According to DFT-HSE06, LaAgO3 (Pbcm) has an electronic dielectric constant of 5.34, a refractive index n of 2.31, an optical birefringence of 0.563, a sub-bandgap reflectance of 0.157 and an electronic contribution to the polarizability of 10.6 Å³ per formula unit.